First-principles data

| Formula | Symmetry | Case | Functional | Remark | Volume per atom [Å3/atom] |
|---|---|---|---|---|---|
| CsTaOBrCl<sub>3</sub> | P1 | - | DFT (r2SCAN) | - | 28.9 |
| TiMn<sub>2</sub>Ga | Fm-3m | (001) in-plane biaxial strain of +2.4% | DFT (PBEsol) | doubtful | 12.9 |
| Ag<sub>2</sub>ZnGeSe<sub>2</sub>S<sub>2</sub> | C2 | - | hybrid DFT (HSE06) | - | 23.4 |
| Ti<sub>4</sub>AsN<sub>2</sub>S | P-6m2 | - | optB88-vdW | - | 12.6 |